α-cristobalite SiO2(101) with a single-silanol density of 4.9 nm⁻², reaction O-SiHCl2* + H2O → O-SiCl2(OH)* + H2 (co-reactant's ligand exchange; following O-H* + SiHCl3 → O-SiHCl2* + HCl; the grafted Si is bonded to one O of the surface), simulation cell of area 1.63 nm²
functional: r2SCAN+rVV10
remark: this method missed its lab check on barriers
activation energy E_a measured from the adsorbed state: 1.22 eV
TS energy relative to isolated reactants: 0.51 eV
reverse activation energy relative to the adsorbed products: 1.78 eV

Ge(111) surface with each topmost Ge atom bonded to one H atom, etch step Cl2(g) → Cl (on a further Ge) + Cl (on a further Ge), with the surface's Ge-Ge and Ge-Ge parted, and Ge-H formed (the first reaction of Cl2 near the Ge-Ge back bond of (*Ge)2GeCl2; once the site has reacted with 1 HCl), in-plane cell area of 1.25 nm²
functional: rev-vdW-DF2//r2SCAN+rVV10
remark: r2SCAN+rVV10 missed its lab check on barriers; a lower path may exist; another bond may react more easily
E_a (from the adsorbed state): 0.33 eV
TS energy relative to isolated reactants: -0.01 eV
reverse activation energy: 1.08 eV
overall energy barrier (largest rise from any state to a later one): 0.33 eV

Si(100)-(2×1), with one NH2 and one H on each dimer, and every NH2 on the same side of the row, etch step (*Si)2(*SiH)Si(NH2) + H2O(g) + H2O(g) → (*Si)2Si(NH2)(OH) + *SiH2 + H2O(g) (H2O breaking the Si-Si dimer bond, with a second H2O as the proton's relay), 1.18 nm² cell
functional: rev-vdW-DF2//r2SCAN+rVV10
remark: r2SCAN+rVV10 missed its lab check on barriers; the saddle may be that of another motion
E_a (from the adsorbed state): 1.66 eV
TS energy relative to isolated reactants: 0.56 eV
reverse activation energy relative to the adsorbed products: 1.92 eV